When tetragonal In<sub>8</sub>Ga<sub>3</sub>AlAs<sub>12</sub> (I-4, tetragonal) is calculated with HSEsol, the net spin moment is 0.00 Bohr magnetons per atom.
When triclinic Ba<sub>12</sub>Zn<sub>11</sub>Zr<sub>2</sub>SnS<sub>28</sub> (P1, triclinic) is calculated with HSEsol, the average volume per atom is 24.2 Å^3/atom.
We ran HSE06+D3 on triclinic As<sub>15</sub>Te<sub>2</sub>S<sub>16</sub>Br<sub>15</sub> (P1, triclinic) (ISPIN = 1) and found that its average volume per atom is 24.4 Å^3/atom.
When Tl2Ag7Zn16Al7Te32 (Cm) is calculated with HSEsol, the theoretical band gap with SOC is 1.44 eV and the mass per unit volume is 5.74 g cm⁻³.
When rhombohedral Sc<sub>3</sub>WN<sub>5</sub> (R-3, rhombohedral) is calculated with r2SCAN meta-GGA, the average volume per atom is 15.9 Å^3/atom.
We ran r2SCAN meta-GGA on the (0001) rhombohedral Li<sub>5</sub>Si<sub>2</sub> surface (R-3m, rhombohedral) (remark: on (0001), N next to Li, H to Li and Si) and found that its r2SCAN NH<sub>3</sub>(g) dissociative chemisorption barrier is 0.17 eV, its r2SCAN activation energy for dissociation of adsorbed NH<sub>3</sub> is 0.85 eV, its DFT-r2SCAN transition-state energy for bond cleavage in NH<sub>3</sub> is 0.17 eV and its r²SCAN co-adsorption energy of adjacent NH<sub>3</sub> fragments is -0.89 eV.
We ran r2SCAN meta-GGA on tetragonal Ca<sub>3</sub>Ga<sub>2</sub>Sn<sub>3</sub>O<sub>12</sub> (I-42d, tetragonal) and found that its theoretical bandgap energy is 2.99 eV.
When orthorhombic RbGa<sub>3</sub>O<sub>5</sub> (Pbcm, orthorhombic) is calculated with r2SCAN meta-GGA, the bulk modulus K is 148 GPa.
We ran r2SCAN meta-GGA on trigonal BaTi<sub>15</sub>C<sub>12</sub>O<sub>6</sub> (P-31m, trigonal) and found that its mass per unit volume is 4.66 g cm⁻³, its energy relative to competing phases is 23 meV atom⁻¹, its cohesion energy is 6.98 eV per atom and its total DOS at the Fermi energy is 0.10 per eV per atom.
We ran r2SCAN meta-GGA on InAl4N5 (Cmc21) and found that its net spin moment is 0.00 Bohr magnetons per atom.
When monoclinic Ba<sub>2</sub>SiS<sub>4</sub> (P2<sub>1</sub>/m, monoclinic) is calculated with G0W0 from r²SCAN, the minimum direct gap from r²SCAN-based G₀W₀ is 4.93 eV and the minimum direct gap minus fundamental gap from G0W0 on top of r2SCAN is 0.03 eV.
When tetragonal Zr<sub>3</sub>Ni (I-42m, tetragonal) is calculated with r2SCAN meta-GGA, the ΔH<sub>f</sub> is -0.18 eV per atom.